rhombohedral KCrSeTe (R3m) by SevenNet-0 (machine-learned potential) -> elastic stiffness constant C44 18.77 GPa, polycrystalline Poisson's ratio ν (Hill average) 0.298, longitudinal sound velocity vl (polycrystalline) 3.662 km s⁻¹, isotropic aggregate VS 1.963 km s⁻¹, θD^el 218.3 K
tetragonal TlHBr2(100) (I4/mcm), 7.3 Å thin film by HSE06 -> computed minimum direct band gap 3.878 eV
orthorhombic VPd4Cu3 (Pmma), molybdenum atom occupying a vanadium lattice site (Mo_{V}), sublattice concentration 1/4 by r2SCAN (remark: doubtful: the cells may be in different spin or electronic states, so their differences needn't come from the stated change) -> substitution energy E_sub 0.58 eV
ε-Fe5Al8, zinc atom occupying an aluminum lattice site (Zn_{Al}) (11-fold site), sublattice concentration 1/16 by HSE06 -> mean density of states in a window of roughly ±0.4 eV centred on EF 0.293 states/eV per atom, degree of spin polarisation around EF -15.43 %, total spin magnetic moment of the cell 21.47 μB, largest local magnetic moment (spin contribution) 2.772 μB
Y2Ni3Cu (P63/mmc), (10-10) surface, 4.4 Å film by r2SCAN -> mean NN distance 2.506 Å, extent of the slab's atomic coordinates along the surface normal 3.207 Å, shortest interatomic distance 2.293 Å
hexagonal Ta2Nb2MoP5 (P-6m2), lead atom occupying a tantalum lattice site (Pb_{Ta}), sublattice concentration 1/6 by r2SCAN -> mean density of states in a window of roughly ±0.4 eV centred on EF 0.336 states/eV per atom
tetragonal Sc3RhGa2(110) (P4/mmm), 9.3 Å thin film by PBEsol+DMFT -> largest persistent d-electron local moment in the paramagnet 0.043 μB, maximum equal-time d-shell moment 1.211 μB, quasiparticle mass enhancement 1.008
tetragonal MgAg2GeO4(100) (I-4), 12.5 Å thin film by r2SCAN -> surface energy γ 1.00 J/m²
Ti2Nb2In, (010)-oriented film, ~11 Å thick, indexed on the ordered crystal's axes by HISS -> mean density of states in a window of roughly ±0.2 eV centred on EF 0.826 states/eV per atom
trigonal TiSn3S2Se6 (P3m1), scandium atom occupying a titanium lattice site (Sc_{Ti}), sublattice concentration 1/4 by HSE06+D3(BJ) (remark: doubtful: it includes the strain energy of another functional's geometry) -> substitution energy E_sub -0.86 eV
triclinic NbV2Ga3F18 (P-1) by PBEsol (remark: doubtful) -> ρ 3.421 g cm⁻³, a-axis lattice constant 5.634 Å, lattice constant b 8.434 Å, c 8.623 Å, mean V–neighbor distance (6 nearest neighbors) 1.806 Å
tetragonal PtHg(110) (P4/mmm), 4.2 Å thin film by r²SCAN+rVV10 (remark: doubtful) -> mean density of states in a window of roughly ±0.2 eV centred on EF 0.448 states/eV per atom